At the r2SCAN+rVV10//rev-vdW-DF2 level, the reaction cyclo[CH(O)CHCHCHCH]* → (Cp)* + O* on Ru(10-11) (remark: the same calculation in rev-vdW-DF2 missed its lab check) shows a transition-state energy relative to the adsorbed reactant of 0.62 eV.